formula, space group, functional, remark, result
tetragonal InCd2AgS4, "I-42m, #121", r2SCAN + SOC, "The undoped crystal's own electrons and holes change the coefficient by 10 μV/K or more up to 10¹⁸ per cm³ at 900 K, and the second set's often at heavier doping and lower temperature too. Those values hang on the gap, and on giving electrons and holes the same relaxation time. r2SCAN usually makes a gap too narrow. HSE06 gives these bands a gap of 1.77 eV", undoped Seebeck coefficient with scattering by density of states (600 K) -939 μV/K; undoped Seebeck coefficient with scattering by density of states (900 K) -613 μV/K
rhombohedral AlSiTe, "R-3m, #166", r2SCAN + SOC, "The undoped crystal's own electrons and holes change the coefficient by 10 μV/K or more up to 10¹⁸ per cm³ at 900 K, and the second set's often at heavier doping and lower temperature too. Those values hang on the gap, and on giving electrons and holes the same relaxation time. r2SCAN usually makes a gap too narrow. HSE06 gives these bands a gap of 1.44 eV", undoped Seebeck coefficient with scattering by density of states (600 K) 846 μV/K; undoped Seebeck coefficient with scattering by density of states (900 K) 565 μV/K
Ruddlesden-Popper ZrBa2S4, -, HSE06 + SOC, -, undoped Seebeck coefficient with scattering by density of states (900 K) -787 μV/K
C7H6CuIN4, C2, r2SCAN + SOC, "The undoped crystal's own electrons and holes change the coefficient by 10 μV/K or more up to 10¹⁸ per cm³ at 900 K, and the second set's often at heavier doping and lower temperature too. Those values hang on the gap, and on giving electrons and holes the same relaxation time. r2SCAN usually makes a gap too narrow. HSE06 gives these bands a gap of 2.79 eV; The holes are so heavy that they may hop rather than move in bands, which the calculation assumes", undoped Seebeck coefficient with scattering by density of states (900 K) -337 μV/K